Simulation summary

* PdGeSe3 (C2/m), Sb substituting for Se (site 1 of 3), 1 in 18: r2SCAN meta-GGA (remark: doubtful: it includes the strain energy of another functional's geometry) substitution energy 1.28 eV
* HfTaV2Ge2 (#99), point defect Ti_Hf, 1 in 4: optPBE-vdW substitution energy 0.13 eV
* Hf4AlC2Se (#187), point defect S_Se, 1 in 4: r2SCAN meta-GGA substitution energy -0.77 eV
* Pd2In3 (P-3m1), Cd substituting for In (6-fold site), 1 in 18: HSE06 hybrid DFT substitution energy 0.25 eV
* Ca5Zn3 (Fmmm), Mg substituting for Zn (site 2 of 3), 1 in 12: r²SCAN+SOC (remark: doubtful: it includes the strain energy of another functional's geometry) substitution energy 0.73 eV
* Y5Co2Pt (#69), point defect Ni_Co, 1 in 8: HSE06 hybrid DFT substitution energy -1.29 eV
* Sn3Ge3Si10 (Cm), As substituting for Ge (site 1 of 3), 1 in 6: PET-OMAD-S (machine-learned potential) substitution energy 0.12 eV
* Y2Pt2Sn (#127), point defect Ni_Pt, 1 in 12: r2SCAN meta-GGA (remark: doubtful: it includes the strain energy of another functional's geometry) substitution energy 1.58 eV
* 1T-NbTe2, point defect Ti_Nb, 1 in 9: HSE06+D3(BJ) (remark: doubtful: it includes the strain energy of another functional's geometry) substitution energy -1.19 eV
* LiUN2 (#141), point defect B_N, 1 in 16: SevenNet-0 (machine-learned potential) substitution energy 4.29 eV
* stannite Cu2ZnGeSe4 (#121), point defect Hf_Cu, 1 in 8: DFT-LDA (remark: doubtful: it includes the strain energy of another functional's geometry) substitution energy -0.46 eV
* LaIn2BiSe4 (#10), point defect S_Se (next to 2 Bi, 3 In and 1 La), 1 in 16: DFT-LDA (remark: doubtful: it includes the strain energy of another functional's geometry) substitution energy -0.08 eV
* Cu2ZnSnS4 (I-42m), Sc substituting for Sn, 1 in 5: r²SCAN+rVV10 substitution energy -3.21 eV
* Mg2HfZrN4 (#10), point defect Ga_Mg (site 1 of 2), 1 in 8: optB88-vdW (remark: doubtful: it includes the strain energy of another functional's geometry) substitution energy 2.97 eV
* AgTeO3 (#11), point defect Bi_Te (6-fold site), 1 in 8: SevenNet-0 (machine-learned potential) substitution energy 0.92 eV
* ordered VCl1.5Br1.5 (#189), point defect Mn_V, 1 in 6: rev-vdW-DF2 substitution energy 1.29 eV
* chalcopyrite CuInS2, point defect Ge_Cu, 1 in 8: HSE06 hybrid DFT (remark: doubtful: it includes the strain energy of another functional's geometry) substitution energy 3.10 eV
* KBa3Nb4O12 (#123), point defect Cl_O (site 3 of 3), 1 in 24: HSE06 hybrid DFT substitution energy 4.62 eV
* Sr3Ag2Zn2P4 (#164), point defect As_P (3-fold site), 1 in 12: HSE06 hybrid DFT substitution energy -0.01 eV
* Ti6GaSi (#187), point defect Ge_Si, 1 in 6: GAM substitution energy 0.66 eV
* orthorhombic ZnGeN2, vanadium substitutional on Ge, 1 in 8: HSE06 hybrid DFT (remark: doubtful: it includes the strain energy of another functional's geometry) substitution energy -1.38 eV
* CuAu-I-type PtMn, point defect Ag_Mn, 1 in 16: GGA-PBEsol substitution energy 1.00 eV
* B20 PdAl, point defect As_Pd, 1 in 16: GGA-PBEsol (remark: doubtful) substitution energy 2.64 eV
* N5S5Cl (#15), point defect Se_Cl, 1 in 4: r²SCAN+D4 (remark: doubtful: it includes the strain energy of another functional's geometry) substitution energy 2.49 eV